At the GGA-PBEsol level, HfO2 (Pmn21) (+3.38% shear strain between [100] and [010]) shows an energy relative to the unstrained cell of 3.606 meV/atom and a shear stress of 3.077 GPa.
According to r²SCAN, KAgZn₃O₄ (potassium silver zinc oxide) (Cm, #8) (+0.8% biaxial strain parallel to (010)) has an energy relative to the unstrained cell of 0.830 meV/atom and a mean in-plane stress, positive in tension of 1.235 GPa.
According to GGA-PBEsol, Sn₃Ge₈Pb (P3m1, #156) (-1.5% biaxial strain parallel to (112̄0)) has an energy relative to the unstrained cell of 3.101 meV/atom and a mean in-plane stress, positive in tension of -1.452 GPa.
At the r²SCAN+rVV10 level, MgCd₂ZnSO₃ (Pm, #6) (uniaxial [010] strain of -0.8%) shows an energy relative to the unstrained cell of 0.258 meV/atom and a uniaxial stress, positive in tension of -0.666 GPa.
According to GAM, Ag₄TiTe₄ (silver titanium telluride) (I4̄2m, #121) (biaxially strained by -4.5% in the (110) plane, cell otherwise fixed) has an energy relative to the unstrained cell of 28.70 meV/atom and a mean in-plane stress, positive in tension of -3.241 GPa.
At the SCAN+rVV10 level, GeC (R-3m) (-1.5% biaxial strain in the (0001) plane, other dimensions held) shows an energy relative to the unstrained cell of 8.473 meV/atom and a mean in-plane stress, positive in tension of -7.768 GPa.
At the PET-MAD-S 1.6 (machine-learned potential) level, Sr₂Ca₂Bi₂S (strontium calcium bismuth sulfide) (I4/mmm, #139) (uniaxial [001] strain of -4.5%) shows an energy relative to the unstrained cell of 20.08 meV/atom and a uniaxial stress, positive in tension of -4.329 GPa.
According to PET-OMat-S (machine-learned potential), Li₂HgSnSeTe₃ (Cm, #8) (uniaxial [010] strain of +2.4%) has an energy relative to the unstrained cell of 1.998 meV/atom and a uniaxial stress, positive in tension of 0.822 GPa.